DD-PBE0 on HSE06 geometries run on HfO2 in Pca21, Ti on Hf's site next to a vacancy of O, charge -2, spin 1, on the O site with 4 Hf at a mean 2.18 Å, about C1 symmetry, nucleus: Hf with 7 O at 2.05 to 2.23 Å, 3.5 Å from the atom with the most spin (remark: hardly checked against measurements for such a metal; the electron may be partly the host's own; the isotropic part lacks core polarization) finished: isotropic component of the ¹⁷⁷Hf hyperfine tensor = 5.24 MHz, ¹⁷⁷Hf anisotropic hyperfine parameter b (A∥ = a + 2b) = -0.16 MHz
r2SCAN on HSE06 geometries run on HfZrO4 in Pc, F on O's site next to Sr on Hf's site, polar orthorhombic phase, Hf and Zr in alternate (001) planes, charge 0, spin 1/2, on the O site with 2 Hf and 1 Zr at a mean 2.11 Å, about C1 symmetry, nucleus: Hf with 7 O at 2.09 to 2.19 Å, 2.12 Å from the atom with the most spin (remark: this charge is never the stable one; the defect's images may have set the spin's place; the isotropic part lacks core polarization) finished: isotropic component of the ¹⁷⁷Hf hyperfine tensor = -15.5 MHz, ¹⁷⁷Hf anisotropic hyperfine parameter b (A∥ = a + 2b) = -0.42 MHz